Simulation summary

compound	symmetry	theory	calculated energy gap [eV]
CuAu3S2	P-1	DD-r2SCANH with spin-orbit coupling	2.25
HfGeO4	I41/a	DD-RSH-CAM with spin-orbit coupling	7.56